Compound, Space group, experiment, Theory, Remark, Formation energy [eV/atom]
Ga₂AlBAs₄, R3m, -, r2SCAN+D4, -, -0.3
HfFe₄Ni, F-43m, -, HSE06, -, 0.0
Y₃Si, Pnma, -, PBEsol, -, -0.5
AlB2-type thorium disilicide, -, "formation enthalpy -174.1 kJ/mol (hexagonal, 298 K)", HSE06, doubtful: it includes the strain energy of another functional's geometry, -0.6